With r²SCAN, we obtain for tetragonal Ge1 Ta1 V1 (P4/nmm) an electronic density of states at the Fermi level N(EF) of 0.46 per eV per atom. Calculations on Zr3Cu4Sn2 (P-62m) with r²SCAN yield an electronic density of states at the Fermi level N(EF) of 0.44 per eV per atom. Calculations on hexagonal Al1 C3 Zr4 (P6₃/mmc) with r²SCAN yield an electronic density of states at the Fermi level N(EF) of 0.18 per eV per atom. Calculations on triclinic Au1 Mn4 Pd7 (P-1) with r²SCAN yield an electronic density of states at the Fermi level N(EF) of 0.44 per eV per atom. With r²SCAN, we obtain for monoclinic Ag1 Co1 La4 (C2/c) an electronic density of states at the Fermi level N(EF) of 0.91 per eV per atom. Calculations on orthorhombic Co3 Ni1 (Pmmn) with r²SCAN yield an electronic density of states at the Fermi level N(EF) of 0.54 per eV per atom. Calculations on monoclinic Fe2 N1 Zr6 (P2₁/c) with r²SCAN yield an electronic density of states at the Fermi level N(EF) of 0.69 per eV per atom. With r²SCAN, we obtain for tetragonal Ge1 La1 Rh2 Sb1 (P4/nmm) an electronic density of states at the Fermi level N(EF) of 0.55 per eV per atom. With r²SCAN+rVV10, we obtain for Ni2RhTe3 (P21/m) an electronic density of states at the Fermi level N(EF) of 0.69 per eV per atom. Calculations on orthorhombic Pb1 Se3 (Pnma) with r²SCAN+rVV10 yield an electronic density of states at the Fermi level N(EF) of 0.013 per eV per atom. Calculations on tetragonal Cs3 F2 Pa2 Se5 (I4/mmm) with r²SCAN+rVV10 yield an electronic density of states at the Fermi level N(EF) of 0.93 per eV per atom. With r²SCAN, we obtain for half-Heusler TiNiSb an electronic density of states at the Fermi level N(EF) of 0.73 per eV per atom.